* CaTl2Br4 (100) surface (C2/m, no. 12), 6.1 Å thick layer: DFT-LDA CBM depth below vacuum 3.21 eV
* ordered LaP0.2As0.8 (010) surface (Immm, no. 71), 6.1 Å thick layer: r2SCAN+D3(BJ)-ATM CBM depth below vacuum 3.37 eV
* CaMnOS (100) surface (Cmc21, no. 36), 7.5 Å thick layer: HSE (remark: not the ground state; doubtful: the cells may differ in a second way, such as a distortion that only some of them made, so their differences needn't come from the stated change) CBM depth below vacuum 2.01 eV
* Na2CrF4 (010) surface (P21/c, no. 14), 18.7 Å thick layer: r2SCAN+rVV10 CBM depth below vacuum 1.01 eV
* BaO3 (010) surface (Aea2, no. 41), 14.3 Å thick layer: HSEsol+SOC CBM depth below vacuum 1.10 eV
* Sr2MgBi2 (100) surface (Cmc21, no. 36), 4.9 Å thick layer: GGA-PBEsol CBM depth below vacuum 3.35 eV
* ZrSe2Cl2 (C2/m, no. 12), 2D sheet, 1 ML: rev-vdW-DF2 CBM depth below vacuum 4.58 eV
* Pb3SnSe4 (I4/mmm), (100) surface, 9.1 Å film: DFT-LDA CBM depth below vacuum 4.10 eV
* Ag2TeS2Se (Cmc21), (010) surface, 4.2 Å film: MS1 CBM depth below vacuum 3.76 eV
* BiSbSeTe2, P_Sb center in a sheet, sublattice concentration 1/7: WC (remark: doubtful) CBM depth below vacuum 4.39 eV
* Rb4OBr2 (001) surface (I4/mmm, no. 139), 8.5 Å thick layer: DFT-LDA CBM depth below vacuum 1.32 eV
* BeSiSb2 (110) surface (I-42d, no. 122), 12.3 Å thick layer: DFT-LDA CBM depth below vacuum 4.83 eV
* KLaS2 (11-20) surface (R-3m, no. 166), 10.6 Å thick layer: GGA-PBEsol CBM depth below vacuum 2.17 eV
* La2CoRhO6 (11-20) surface (R-3, no. 148), 5.6 Å thick layer: HSE CBM depth below vacuum 4.27 eV
* ordered Hg0.4Zn0.6Se0.8Te0.2 (010) surface (R3m, no. 160), 4.2 Å thick layer: MS-B86bl CBM depth below vacuum 3.62 eV
* NbS2H (R3m, no. 160), 2D sheet, 2-layer slab: r2SCAN+D3(BJ) CBM depth below vacuum 4.34 eV
* CsAcS2 (11-20) surface (R-3m, no. 166), 6.6 Å thick layer: r2SCAN+rVV10 CBM depth below vacuum 1.78 eV
* CaZnSn (110) surface (F-43m, no. 216), 7.0 Å thick layer: optB88-vdW CBM depth below vacuum 3.90 eV
* Pb6S5Te (C2/m), (100) surface, 10.4 Å film: r²SCAN CBM depth below vacuum 3.15 eV
* RuAsSe (100) surface (P21, no. 4), 11.2 Å thick layer: HSE CBM depth below vacuum 4.87 eV
* CsPbAs (010) surface (R3m, no. 160), 19.6 Å thick layer: HSE CBM depth below vacuum 2.18 eV
* CdI2, 2D sheet: r²SCAN CBM depth below vacuum 3.76 eV
* Li2PbGeSe4 (100) surface (I-42m, no. 121), 10.3 Å thick layer: revTPSS CBM depth below vacuum 4.16 eV
* LiCN4H2O, B substituting for C in a sheet, 1 in 4: HSE CBM depth below vacuum 3.83 eV
* SrI2 (R-3m, no. 166), 2D sheet, 2-layer slab: HISS CBM depth below vacuum 2.34 eV
* TiGeTe4, Te_Ti× center in a sheet, 36 atoms per supercell: HSEsol+SOC (remark: doubtful) CBM depth below vacuum 3.94 eV
* clinopyroxene CaZnGe2O6 (001) surface, 5.2 Å thick layer: DFT-LDA CBM depth below vacuum 4.50 eV
* Sr3P2 (P-3m1), (10-10) surface, 17.6 Å film: WC CBM depth below vacuum 3.47 eV
* SrCuInSe3 (P21/m), (010) surface, 4.0 Å film: r2SCAN+D3(BJ)-ATM CBM depth below vacuum 3.38 eV
* AgZn2AlSe4 (I-42m), (100) surface, 5.8 Å film: r²SCAN CBM depth below vacuum 4.16 eV
* rutile SnO2 (P42/mnm), (101) surface, 10.7 Å film: HSE12 CBM depth below vacuum 5.91 eV; vs observed: SnO2 (P42/mnm): electron affinity 4.5 eV
* Cd2HgS3 (P3m1), (11-20) surface, 6.2 Å film: PBE0@PBE CBM depth below vacuum 3.78 eV